First-principles data

r²SCAN gives Ta₃Ti₅Ra₃NaO₂₁ (Cmc2₁, no. 36) a G of 82 GPa and a Young's modulus of 209 GPa.
r²SCAN predicts that MgLiGe (Pmmn, no. 59) has a B0 of 51 GPa.
HSE06 with spin-orbit coupling predicts that ordered MgSn₀.₅Ge₀.₅N₂ (Pmn2₁, no. 31) (plane: (1 0 0), donors: 10, acceptors: 10, bias: 0.6, permittivity: 11.7) has a computed offset of the lowest direct gap above the band gap of 0.00 eV and an n-region electron density-of-states mass mde of 0.24 m0.
a calculation of effective masses (r²SCAN on HSE06's structure, without spin-orbit coupling) predicts that WMg₃O₆ (P2₁/c, no. 14) has a splitting between the spin-up and spin-down conduction band minima of 0.00 eV, a CB to CB+1 separation ΔE at the CBM k-point of 0.33 eV, a minimum VB1–VB2 splitting over states near the VBM of 0.04 eV, a smallest principal effective mass of holes of 3.12 m0, a maximum eigenvalue of the hole effective-mass tensor of 4.16 m0 and a splitting between the spin-up and spin-down valence band maxima of 0.00 eV.
r²SCAN predicts that ordered AgCd₀.₅Zn₁.₅GaS₄(0 1 -1) surface (P1, no. 1) has a specific surface energy of 0.4 J/m².
AMSET without the carriers' screening of phonons (r²SCAN's bands fitted to HSE06's, with spin-orbit coupling) gives BaSnS2 (P21/c) a μn at 600 K from AMSET of 8 cm² V⁻¹ s⁻¹, an AMSET-calculated power factor (PF) at 600 K, maximised over electron concentration of 7.6 μW/(cm K²), a Seebeck coefficient calculated with AMSET at 600 K and an electron concentration of 10¹⁹ cm⁻³ of -423 uV/K, a ZT at optimal n-type doping (T = 600 K, assumed κL) of 0.36, a μe (AMSET, 600 K, second-best axis) of 8 cm² V⁻¹ s⁻¹ and a polar optical phonon scattering rate of electrons in the pure crystal at 600 K of 328.5 per ps.
phonons alone in r²SCAN, at 300 K predicts that InTi₃C₂ (P6₃/mmc, no. 194) has a conduction-electron mean free path at 300 K calculated with r2SCAN plus any correction for spin-orbit interaction of 14.4 nm and a resistivity due to phonon scattering at 300 K, calculated with the r2SCAN functional and any correction for spin-orbit interaction of 14.20 μΩ cm.
a model fitted to full electron-phonon transport (PBEsol, on bands fitted to HSE06's, with spin-orbit coupling) predicts that Ag₃Cs₃P₂ (R-3m, no. 166) has a highest direction-averaged hole power factor (PF), modeled by a fit to full matrix elements of 3.7 μW/(cm K²).
DD-r²SCANH with spin-orbit coupling gives wurtzite-derived MoZn₃N₄ an energy by which the lowest direct gap exceeds the band gap with the DD-r2SCANH functional of 0.28 eV.
r²SCAN predicts that Co₂La₂Ge₂N(1 1 1) surface (C2/m, no. 12) has a workfunction of 3.1 eV.
linear response in r²SCAN gives ZrTa2C3 (Immm) a λep of 0.70.
r²SCAN predicts that Ti₃Sr₂O₈ (C2/m, no. 12) has an E_f of -3.4 eV/atom.
r²SCAN+rVV10 gives Bi2In2Se5 (P3m1) a net spin moment of 0.0 μB per atom.
r²SCAN predicts that Hf₇B₆CN₂ (Cmmm, no. 65) has a net spin moment of 0.0 μB per atom.
r²SCAN+U predicts that BaMnTeO6 (P312) has a net spin moment of 0.0 μB per atom.
r²SCAN gives SnAg₂Mg(3 3 1) surface (Fm-3m, no. 225) a workfunction of 4.5 eV.